Calculated properties

low-density non-crystalline InGaZnO₄ (mass density 5.24 g/cm³), O atom (bonded to 1 In, 1 Ga and 1 Zn; 3.94 Å from the defect) at an O vacancy (charge +2; the missing O was bonded to 1 In and 2 Zn; nearest metals Zn at 2.2 Å, In at 2.4 Å, Zn at 3.0 Å, Ga at 3.1 Å and Ga at 3.2 Å) | r²SCAN (remark: such values missed their lab check; a learned potential made the glass) | nuclear quadrupole coupling constant C_Q of ¹⁷O: 4.24 MHz | asymmetry ηQ of the quadrupole coupling tensor: 0.68